First-principles data

Q: What does DFT (PBEsol) give for the band of the bend of OH bonded to Ru and Si (one mode per cell) at the reacting site after the step O-Ru(C5H5)* + HCOOH → O-Ru(O2CH)* + CpH (earlier: RuCp2 binds at O-H and loses Cp as CpH) on (101)-oriented alpha-cristobalite SiO2 with 4.9 Q3 Si-OH surface sites per nm² (simulation cell of 1.6 nm²) (remark: such values missed their lab check in r2SCAN+rVV10; the product may have lower forms)?
A: The band position (harmonic approximation) is 993 1/cm.